DFT results

TiCoGe (P-62m) | r2SCAN+DMFT at 600 K with a fixed double counting | relative change in ρ at one-tenth of the assumed scattering rate: 71 %